{"formula": "an N vacancy near the interface of SiO2 on Si3N4 (model 2)", "case": "2.2 Å into the amorphous Si3N4 from interface 2, at a site bonded to 3 Si", "xc": "HISS", "remark": "one site in one model; a metastable level in HSE06; the glass itself may hold the carrier; not converged with the cell's size; the same calculation in HSE06 missed its lab check", "+2/+1 trap level above the valence band edge of amorphous Si3N4 [eV]": 0.75}